Measurements on FeTe (P4/nmm) find a density of 6.8 g/cm³. DFT (r2SCAN) predicts that FeTe (P63/mmc) has a density of 7.28 g/cm³.